ωB97M-V//r²SCAN+rVV10 predicts that the etch step (*O)3Si(OH) + HF(g) → (*O)3SiF + H2O(g) (HF replacing OH, with a neighbouring group of the surface as the proton's relay) on amorphous SiO₂ slab with an areal density of 4.1 OH per nm² (Si site, starting Si-O bonds (Å): 1.60, 1.63, 1.64, 1.64, cell 1.45 nm²) (remark: r2SCAN+rVV10 missed its lab check on barriers; one patch of a glass that a learned potential made; one site of one small amorphous model; the surface is metastable, as it has a lower form) has an E(TS) − E(adsorbed state) of 1.49 eV, an apparent activation barrier relative to the separated reactants of 0.95 eV and an E_a,rev (from the adsorbed products) of 1.52 eV.

RPBE//r²SCAN+rVV10 predicts that the reaction Si-H* + GaMe3 → Si-GaMe2* + CH4 (ligand exchange on a hydrogen-ended surface) on silicon (111) surface with one Si–H bond per top-layer atom (simulation cell of area 1.15 nm²) (remark: not checked against measurements) has an E_act (adsorbed reactants → TS) of 1.40 eV, a transition state energy E_TS referenced to the non-interacting reactants of 1.59 eV, an E_a,rev (from adsorbed products) of 1.96 eV and an effective barrier with desorption included (largest climb from any state to a later one along the reaction path) of 1.59 eV.